TiVGa in P4/nmm by r2SCAN meta-GGA → ΔEf -0.3 eV atom⁻¹
SrPb2USe6 in R3 by r2SCAN+rVV10 → ΔEf -1.1 eV atom⁻¹
Li3Pa3USe8 in R-3m by r2SCAN meta-GGA → ΔEf -1.5 eV atom⁻¹
La4AgC in C2/c by r2SCAN meta-GGA → ΔEf -0.1 eV atom⁻¹
Rb2ICl in R-3m by r2SCAN+rVV10 → ΔEf -2.0 eV atom⁻¹
C5H13NO in P2_12_12_1 by r2SCAN+rVV10 → ΔEf -0.3 eV atom⁻¹
C18H9Cl2N3O3 in P-1 by r2SCAN+rVV10 → ΔEf -0.1 eV atom⁻¹
Li3Hg2Tl in P4/mmm by r2SCAN meta-GGA → ΔEf -0.3 eV atom⁻¹
CeAgSi2 in Cmcm by r2SCAN meta-GGA → ΔEf -0.5 eV atom⁻¹
La3RuIn3Ge2 in P-62m by r2SCAN meta-GGA → ΔEf -0.7 eV atom⁻¹
Rb3Pr2YSe6 in C2/m by r2SCAN+rVV10 → ΔEf -2.0 eV atom⁻¹
Y2Pd2Ag in P4/mbm by r2SCAN meta-GGA → ΔEf -0.8 eV atom⁻¹
YPd4Al3 in R-3m by r2SCAN meta-GGA → ΔEf -0.9 eV atom⁻¹
Mn2SnV3(PO4)6 in P1 by r2SCAN+U → ΔEf -2.5 eV atom⁻¹
V6CoRh in Pm-3 by r2SCAN meta-GGA → ΔEf -0.3 eV atom⁻¹
Ti3Fe in Cmcm by r2SCAN meta-GGA → ΔEf 0.0 eV atom⁻¹
C24H40N2Si2 in P-1 by r2SCAN+rVV10 → ΔEf -0.1 eV atom⁻¹
KYbSiS4 in P2_1 by r2SCAN meta-GGA → ΔEf -1.5 eV atom⁻¹
Cs2Pr2NpSe6 in C2/m by r2SCAN+rVV10 → ΔEf -1.9 eV atom⁻¹
CaLaAgSn in F-43m by r2SCAN meta-GGA → ΔEf -0.6 eV atom⁻¹
La2CoNiGe4 in Amm2 by r2SCAN meta-GGA → ΔEf -0.7 eV atom⁻¹
Ba8AuSn2 in C2/m by r2SCAN meta-GGA → ΔEf -0.5 eV atom⁻¹
Fr2CdH4 in Pnma by r2SCAN meta-GGA → ΔEf -0.2 eV atom⁻¹
Zr4RhAl in I422 by r2SCAN meta-GGA → ΔEf -0.5 eV atom⁻¹